Calculated properties

| formula | symmetry | case | functional | remark | result |
|---|---|---|---|---|---|
| MgGa2SiN4 | No. 31 | (110) face | DFT-r2SCAN | - | surface energy 1.80 J/m² |
| CsSmMnSe3 | No. 63 | - | r2SCAN+rVV10 | - | free path beyond which half of the heat is carried at 300 K by the Boltzmann equation in r2SCAN 12.5 nm; share of the heat-carrying phonons' scattering that is by four-phonon collisions at 300 K by the Boltzmann equation in r2SCAN 13.6 % |
| Hf2ZrN2 | No. 166 | - | Eliashberg theory (on r2SCAN's linear response, with PBEsol's spin-orbit correction) | - | product of λ and the phonons' mean square energy in r2SCAN, with any correction for spin-orbit coupling 489 meV²; logarithmic mean energy of the phonons that couple in r2SCAN, with any correction for spin-orbit coupling 26.6 meV |
| Mn3AlC | No. 221 | - | r2SCAN, from the optical spectrum | - | plasma energy of the free electrons 2.28 eV |
| Ti6IrGa | No. 200 | (111) face | DFT (LDA) | - | surface energy 2.34 J/m² |
| Ti8N5 | No. 115 | - | r2SCAN+DMFT at 600 K with no U on the anions, paramagnetic, from the conductivity under 0.5 eV | - | plasma energy of the conductivity under 0.5 eV by DMFT 3.95 eV |
| In2GeS | No. 122 | - | HSE06+D3 | - | calculated band gap 0.81 eV |
| bismuth selenite (Bi2(SeO3)3) | No. 14 | - | DFT-r2SCAN | - | electronic permittivity by r2SCAN 4.35 |
| zircon-type scandium vanadate | No. 141 | - | the Bethe-Salpeter equation for an X-ray absorption spectrum (on r2SCAN's bands) | - | cross-section at the first peak of the O K edge by the Bethe-Salpeter equation 1.95 Mb |
| BaGdO2 | No. 166 | - | DFT-r2SCAN | - | largest atomic moment 6.89 μB; magnetisation 0.00 T; size of the spin polarisation at Fermi level 0.00 %; lead of parallel spins over the best other order -8 meV per magnetic atom |
| Ta2Mo2O11 | R-3m | - | r2SCAN+D4 | - | shear modulus 27 GPa; Young's modulus 70 GPa |
| Zr3Ru | No. 123 | - | PBEsol with the coupling to phonons | - | Sommerfeld coefficient γ 12.31 mJ/(mol K²) |
| Sc2TcGe2 | No. 127 | element: Tc, at: Z | r2SCAN, harmonic | - | lowest optical phonon at Γ (negative if imaginary) by r2SCAN 64 cm⁻¹; highest phonon at Γ without the LO shift by r2SCAN 323 cm⁻¹; lowest phonon among the waves that double the cell (negative if imaginary) by r2SCAN 39 cm⁻¹; most imaginary phonon (negative, or 0 if there is none) by r2SCAN 0 cm⁻¹; top of the phonon spectrum by r2SCAN 323 cm⁻¹; mean phonon frequency by r2SCAN 192 cm⁻¹ |
| La3Cr2N6 | No. 139 | - | DFT-r2SCAN | - | formation energy -1.19 eV per atom |
| Li2TeO4 | P4122 | - | r2SCANh | - | calculated band gap 4.32 eV |
| Mn7Ni9 | No. 139 | - | DFT-r2SCAN | the magnetic order is undecided | magnetic moment 0.35 μB per atom |